Calculated properties

We ran PBEsol on CuV4Te8 in F-43m and found that its lowest optical phonon at the zone centre (negative if imaginary) is 68.44 cm⁻¹.
When an atomically thin sheet of CoCl3 in C2/m (2 monolayers) is calculated with HSE06, the electron affinity is 4.8 eV.
We ran PBEsol on the (10-10) surface plane of Zn2Sr in P63/mmc (slab thickness = 10.0 Å) and found that its surface energy is 0.6 J/m².
We ran MACE-MPA-0 (machine-learned potential) on ScPtSn in P63mc (remark: without LO-TO splitting) and found that its highest zone-center phonon is 203 cm⁻¹.
We ran r2SCAN on v_Ba^{0} (site 1 of 2) in ZrHf2Ba3O9 in P-3m1 (cell size N_atoms = 45) and found that its net spin moment of the cell is 2 μB and its largest spin moment on one atom is 0.110 μB.
When ZrTe in P-6m2 is calculated with HSE06, the density of states within about 0.4 eV of the Fermi level is 0.162 states/eV per atom.
We ran PBEsol on the (010) surface of In2AlP3 in Cm (12.2 Å film) and found that its surface energy is 0.8 J/m².
We ran PBEsol on Pb2Sb2O4ICl in Amm2 and found that its bulk modulus is 45 GPa.
We ran r2SCAN on Nb3Rh7 in C2/m and found that its formation energy is -0.5 eV per atom.
When the (010) surface plane of CuY6Se3S2 in C2/m (slab thickness = 11.9 Å) is calculated with r2SCAN, the surface energy is 1.0 J/m².
We ran SG4 on the (001) surface plane of Mo8TaTi3 in Immm (slab thickness = 4.8 Å) and found that its work function is 3.8 eV.
When the (0001) surface plane of Au4Nb in R-3m (slab thickness = 11.9 Å) is calculated with LDA (remark: doubtful: it includes the strain energy of another functional's geometry), the surface energy is 1.3 J/m².
We ran PBEsol on Rh4FeSi2 in R-3m and found that its volume is 13 Å³ per atom.
When the (010) surface of CdSiN2 in Pna21 (10.0 Å film) is calculated with HISS, the ionization energy is 6.6 eV.
When Co_Fe in PtIr2Fe in I-4m2 (substituted fraction x = 1/8) is calculated with PBEsol, the density of states within about 0.4 eV of the Fermi level is 1.093 states/eV per atom, the spin polarisation near the Fermi level is -10.29 %, the net spin moment of the cell is 22.88 μB and the largest spin moment on one atom is 2.795 μB.
We ran MS-PBEl on a (11-20)-oriented film of MoTiC (ca. 8 Å thick) and found that its density of states within about 0.2 eV of the Fermi level is 0.755 states/eV per atom.
When v_N^{0} (next to 3 Al and 1 In) in Al4InN5 in Imm2 (cell size N_atoms = 50) is calculated with r2SCAN+D4, the net spin moment of the cell is 1 μB and the largest spin moment on one atom is 0.069 μB.
When I_Se (2-fold site) in a sheet of SbGaSe2Te (substituted fraction x = 1/8) is calculated with TASK (remark: doubtful), the work function is 4.8 eV.
We ran r2SCAN on F_O (6-fold site) in A-Gd2O3 (substituted fraction x = 1/18) (remark: doubtful) and found that its net spin moment of the cell is 83.62 μB and its largest spin moment on one atom is 6.891 μB.
When CrTe3Se8 in P-3m1 is calculated with r2SCAN+rVV10, the density of states within about 0.4 eV of the Fermi level is 0.361 states/eV per atom, the spin polarisation near the Fermi level is 42.19 % and the largest spin moment on one atom is 2.926 μB.
When Al substituting for As in Ni7GaAs2 in I4/mmm (1 in 10) is calculated with r2SCAN, the substitution energy is 0.4 eV.
We ran AM05 on the (100) surface of Pt2AgB in P21/m (11.2 Å film) and found that its density of states within about 0.2 eV of the Fermi level is 0.322 states/eV per atom.
We ran rev-vdW-DF2 on VTi4ZrN6 in P1 and found that its density of states within about 0.4 eV of the Fermi level is 0.460 states/eV per atom.
When 2H-SiGe is calculated with PBEsol, the shear modulus (Hill average) is 56.08 GPa, the Young's modulus (Hill average) is 136.9 GPa, the elastic constant C11 is 166.0 GPa, the elastic constant C12 is 46.27 GPa, the elastic constant C13 is 30.51 GPa and the elastic constant C33 is 189.6 GPa.
We ran PET-OMAD-S+D3(BJ) (machine-learned potential) on BeCd4S5 in I-4 and found that its volume is 21 Å³ per atom.
We ran PET-OMat-S (machine-learned potential) on Mg2BeHg9S6Te6 in Cm and found that its shear modulus (Hill average) is 14.04 GPa, its Young's modulus (Hill average) is 37.73 GPa, its highest zone-centre vibration of the computed cell is 506.6 cm⁻¹, its energy of mixing from BeHg3S2Te2 and MgHg3S2Te2 in the R3m structure is -4.789 meV/atom, its Poisson's ratio (Hill average) is 0.344 and its longitudinal speed of sound in a polycrystal is 3.017 km/s.
When TiZr3Hf4 in Pmn21 is calculated with PBEsol, the formation energy is 0.0 eV per atom.
We ran r2SCAN+rVV10 on Au substituting for Ru in MoRu2Ni in P4/mmm (1 in 16) and found that its density of states within about 0.4 eV of the Fermi level is 0.769 states/eV per atom.
We ran HSE06 on CuIr5MoW5 in Pm and found that its density of states within about 0.4 eV of the Fermi level is 0.450 states/eV per atom.
We ran r2SCAN+D4 on Fr2NaTlF6 in Fm-3m and found that its theoretical widest gap near the Fermi level is 4.292 eV and its theoretical gap between filled and empty levels is 4.292 eV.
When Nb2Ta3V2C7 in R3m is calculated with PET-OMAD-S (machine-learned potential), the bulk modulus is 292 GPa.
When the (100) surface plane of Ga2Co5Mn in I4/mmm (slab thickness = 8.0 Å) is calculated with PBEsol, the surface energy is 2.0 J/m².